Computed values

compound	symmetry	case	method	surface energy [J/m²]
AgCu₂Y₆	P6̄2m	(112̄1) face	r2SCAN+rVV10	1.3